With HSE, we obtain for a (010) slab of strontium silver oxide (Sr5AgO6) (C2/m, No. 12) (5.3 Å thin film) an E_vac − E_F of 2.0 eV.
Calculations on a (100) film of Nb3W4Mo4 (about 14 Å thick (on the ordered crystal's own axes)) with GGA-PBEsol yield an E_vac − E_F of 4.4 eV.
With r2SCAN+D3(BJ)-ATM, we obtain for a (110) slab of Ag-Cu compound Ag9Cu (Pmmm, No. 47) (6.9 Å thin film) (remark: doubtful) an E_vac − E_F of 4.5 eV.
Calculations on a (100) slab of La-Cu-Ga-Sn compound LaCu2GaSn (P4/nmm, No. 129) (8.7 Å thin film) with r2SCAN+SOC (remark: doubtful: the cells may differ in a second way, such as a distortion that only some of them made, so their differences needn't come from the stated change) yield an E_vac − E_F of 4.0 eV.
Calculations on a (11-20) slab of scandium palladium silicide (ScPdSi) (P-6m2, No. 187) (6.3 Å thin film) with GGA-PBEsol (remark: doubtful: the cells may differ in a second way, such as a distortion that only some of them made, so their differences needn't come from the stated change) yield an E_vac − E_F of 4.2 eV.
With N12, we obtain for a (100) slab of lutetium aluminum silicide (LuAlSi) (Cmcm, No. 63) (7.9 Å thin film) an E_vac − E_F of 3.5 eV.
Calculations on a (110) slab of Ti-Ta-W-Al compound TiTaWAl (P4mm, No. 99) (4.6 Å thin film) with r2SCAN+SOC yield an E_vac − E_F of 4.9 eV.
Calculations on a (110) slab of Y-Ru-Rh-Sn compound YRuRhSn (F-43m, No. 216) (6.9 Å thin film) with r²SCAN yield an E_vac − E_F of 3.7 eV.
Calculations on the (11-20) surface of MgLaPt2Al2 (P-3m1) (8.8 Å film) with r²SCAN yield an E_vac − E_F of 4.0 eV.
Calculations on the (010) surface of Sr2Ag2Ge (C2/c) (8.9 Å film) with rev-vdW-DF2 yield an E_vac − E_F of 2.9 eV.
With DFT-LDA, we obtain for a (11-20) slab of hexagonal B2Ta (9.3 Å thin film) an E_vac − E_F of 5.1 eV. When B2Ta (P6/mmm) is measured, the work function is 4.09 eV (298 K).
Calculations on the (001) surface of CrPd2Au6 (C2/m) (18.2 Å film) with TM (remark: not the ground state) yield an E_vac − E_F of 5.1 eV.
Calculations on the (111) surface of Se (Pm-3m) (12.9 Å film) with vdW-DF3-opt1 yield an E_vac − E_F of 5.3 eV. In the lab, Se (grey, P3121) shows a work function of 5.9 eV.
With r2SCAN+SOC, we obtain for the (10-10) surface of Mg3Sc3Pd2Au (P-62m) (18.7 Å film) an E_vac − E_F of 3.4 eV.
Calculations on a (101) slab of Mg-Sc-Zn compound Mg4ScZn5 (P4/mmm, No. 123) (12.8 Å thin film) with HSE yield an E_vac − E_F of 3.8 eV.
Calculations on a (101) slab of Mg-Ru-Al compound MgRu2Al3 (P4/mmm, No. 123) (11.7 Å thin film) with GGA-PBEsol yield an E_vac − E_F of 4.0 eV.
With GGA-PBEsol, we obtain for the (010) surface of Ba3In4Ge2 (C2/m) (7.1 Å film) an E_vac − E_F of 3.0 eV.
With r2SCAN+D3(BJ)-ATM, we obtain for a (10-10) slab of Rh-Zn-Al compound RhZn2Al6 (P-62m, No. 189) (12.3 Å thin film) an E_vac − E_F of 4.5 eV.
With HSE, we obtain for a (100) slab of W-Mo compound WMo10 (C2/m, No. 12) (4.8 Å thin film) an E_vac − E_F of 4.2 eV.
With BEEF-vdW, we obtain for a (10-10) slab of Sc-Rh-Pd-Au compound Sc4RhPd2Au (R-3m, No. 166) (6.7 Å thin film) an E_vac − E_F of 3.6 eV.
Calculations on a (10-10) slab of hafnium iridium aluminum silicide (Hf3IrAl3Si2) (P-62m, No. 189) (22.7 Å thin film) with GGA-PBEsol yield an E_vac − E_F of 3.7 eV.
Calculations on neutral V(Te) (site 1 of 2) in a sheet of SeTa2Te2 (cell size N_atoms = 30) with DFT-LDA yield an E_vac − E_F of 5.0 eV.
Calculations on a (10-10) film of Zr3CoNi2Al3 (about 12 Å thick (on the ordered crystal's own axes), with Pd for the outermost Ni) with r²SCAN yield an E_vac − E_F of 3.7 eV.
Calculations on a (11-20) slab of lanthanum bismuth telluride (La2BiTe) (R-3m, No. 166) (9.2 Å thin film) with r2SCAN+D4 yield an E_vac − E_F of 3.1 eV.